Y9Co8Al7 (Pm) | DFT-r2SCAN | largest atomic moment 1.39 μB | magnetisation 0.01 T | size of the spin polarisation at Fermi level 9 %
BaReO4 (Cmcm) | DFT-r2SCAN | largest atomic moment 0.13 μB | magnetisation 0.00 T | size of the spin polarisation at Fermi level 0.00 % | lead of parallel spins over the best other order -6 meV per magnetic atom
Co2MnN3 (Imm2) | DFT-r2SCAN | largest atomic moment 1.76 μB | magnetisation 0.00 T | size of the spin polarisation at Fermi level 0.00 %
FeCo4Ga (#12) | DFT-r2SCAN | largest atomic moment 3.01 μB | magnetisation 1.67 T | size of the spin polarisation at Fermi level 57 % | lead of parallel spins over the best other order 52 meV per magnetic atom
Co3Cu (#166) | DFT-r2SCAN (remark: the magnetic order is undecided) | largest atomic moment 1.96 μB | magnetisation 0.00 T | size of the spin polarisation at Fermi level 0.00 % | lead of parallel spins over the best other order -1 meV per magnetic atom
YCoAl (#62) | DFT-r2SCAN | largest atomic moment 1.33 μB | magnetisation 0.00 T | size of the spin polarisation at Fermi level 0.00 % | lead of parallel spins over the best other order -85 meV per magnetic atom
Mn2FeRh3 (#164) | DFT-r2SCAN | largest atomic moment 3.79 μB | magnetisation 1.87 T | size of the spin polarisation at Fermi level 78 % | lead of parallel spins over the best other order 47 meV per magnetic atom
Co6Zn2N (#225) | DFT-r2SCAN (remark: the magnetic order is undecided) | largest atomic moment 1.51 μB | magnetisation 0.00 T | size of the spin polarisation at Fermi level 0.00 % | lead of parallel spins over the best other order -1 meV per magnetic atom
GdAlTiO5 (#2) | r²SCAN+U (remark: the magnetic order is undecided) | largest atomic moment 6.86 μB | magnetisation 0.00 T | lead of parallel spins over the best other order 0.0 meV per magnetic atom
CaCu3O4 (#223) | DFT-r2SCAN | largest atomic moment 0.52 μB | magnetisation 0.00 T | lead of parallel spins over the best other order -52 meV per magnetic atom
TcTe7S4O27F (#1) | r²SCAN+rVV10 (remark: the magnetic order is undecided) | largest atomic moment 2.21 μB | magnetisation 0.08 T | lead of parallel spins over the best other order -1 meV per magnetic atom
FeNi3 (#59) | DFT-r2SCAN | largest atomic moment 3.11 μB | magnetisation 1.38 T | size of the spin polarisation at Fermi level 61 % | lead of parallel spins over the best other order 80 meV per magnetic atom [experimental value: FeNi3 (Cu3Au type, Pm-3m): ordered moment = 2.99 μB (for Fe, ordered state); FeNi3 (fcc): saturation magnetisation = 1.265 T (300 K)]
KHgB2CN (Cm) | r²SCAN+rVV10 (remark: the magnetic order is undecided) | largest atomic moment 0.06 μB | magnetisation 0.02 T | size of the spin polarisation at Fermi level 1 %
Pb13TcS14 (#148) | r²SCAN+rVV10 (remark: the magnetic order is undecided) | largest atomic moment 1.46 μB | magnetisation 0.04 T | size of the spin polarisation at Fermi level 2 % | lead of parallel spins over the best other order 0.0 meV per magnetic atom
CoIr2 (#194) | DFT-r2SCAN | largest atomic moment 2.15 μB | magnetisation 0.00 T | size of the spin polarisation at Fermi level 0.00 % | lead of parallel spins over the best other order -14 meV per magnetic atom
D019 Co3Pt | DFT-r2SCAN | largest atomic moment 2.04 μB | magnetisation 1.47 T | size of the spin polarisation at Fermi level 43 % | lead of parallel spins over the best other order 98 meV per magnetic atom [experimental value: saturation magnetisation = 1.382 T (hexagonal)]
CaCu5V2O12 (#3) | DFT-r2SCAN (remark: the magnetic order is undecided) | largest atomic moment 0.68 μB | magnetisation 0.00 T | size of the spin polarisation at Fermi level 79 %
BaReF6 (#166) | DFT-r2SCAN (remark: the magnetic order is undecided) | largest atomic moment 1.47 μB | magnetisation 0.29 T | lead of parallel spins over the best other order 0.0 meV per magnetic atom
La2IrO6 (#19) | DFT-r2SCAN | largest atomic moment 1.10 μB | magnetisation 0.00 T | lead of parallel spins over the best other order -23 meV per magnetic atom
Sr4CaSi2Sb (#140) | DFT-r2SCAN (remark: the magnetic order is undecided) | largest atomic moment 0.05 μB | magnetisation 0.04 T | size of the spin polarisation at Fermi level 37 %
MnNi2Pd3 (P-3m1) | DFT-r2SCAN | largest atomic moment 4.03 μB | magnetisation 0.94 T | size of the spin polarisation at Fermi level 55 % | lead of parallel spins over the best other order 6.5 meV per magnetic atom
CeGaO3 (#62) | DFT-r2SCAN (remark: the magnetic order is undecided) | largest atomic moment 0.94 μB | magnetisation 0.20 T | lead of parallel spins over the best other order 0.0 meV per magnetic atom
Sr6Pb7Mn13O39 (#1) | DFT-HSE06 (remark: the magnetic order is undecided) | largest atomic moment 2.46 μB | magnetisation 0.05 T | lead of parallel spins over the best other order -1 meV per magnetic atom
Ca3CrN3 (Cmcm) | DFT-r2SCAN | largest atomic moment 0.71 μB | magnetisation 0.00 T | lead of parallel spins over the best other order -23 meV per magnetic atom
Li2Ca11Mg21Pd2O36 (Cm) | PBE0 (remark: the magnetic order is undecided) | largest atomic moment 0.54 μB | magnetisation 0.00 T | lead of parallel spins over the best other order -2 meV per magnetic atom
SmTc2Ge2 (#139) | DFT-r2SCAN (remark: 4f moments left out) | largest atomic moment 1.07 μB | magnetisation 0.32 T | size of the spin polarisation at Fermi level 3 % | lead of parallel spins over the best other order 8 meV per magnetic atom
Sr2Gd5Sb3Te4 (#139) | DFT-r2SCAN | largest atomic moment 7.10 μB | magnetisation 0.00 T | size of the spin polarisation at Fermi level 0.00 % | lead of parallel spins over the best other order -20.7 meV per magnetic atom
Ca7Cu8NiO16 (#38) | r²SCAN+U | largest atomic moment 1.69 μB | magnetisation 0.00 T | lead of parallel spins over the best other order -1 meV per magnetic atom
NiAu6Zn (Fm-3m) | DFT-r2SCAN | largest atomic moment 0.41 μB | magnetisation 0.03 T | size of the spin polarisation at Fermi level 4 % | lead of parallel spins over the best other order 11 meV per magnetic atom
HgMnO3 (#2) | r²SCAN+U | largest atomic moment 2.61 μB | magnetisation 0.00 T | lead of parallel spins over the best other order -9 meV per magnetic atom
GaHfV2N2 (#194) | DFT-r2SCAN | largest atomic moment 1.34 μB | magnetisation 0.00 T | size of the spin polarisation at Fermi level 0.00 % | lead of parallel spins over the best other order -116.6 meV per magnetic atom
Bi2NiO6 (#136) | r²SCANh (remark: the magnetic order is undecided) | largest atomic moment 1.68 μB | magnetisation 0.00 T